First-principles data

Compound; Symmetry; Case; Functional; Remark; Surface energy γ [J/m^2]
NbP2 (niobium diphosphide); C2/m; (100) slab, 7.7 Å film; DFT-PBE; doubtful: it includes the strain energy of another functional's geometry; 2.15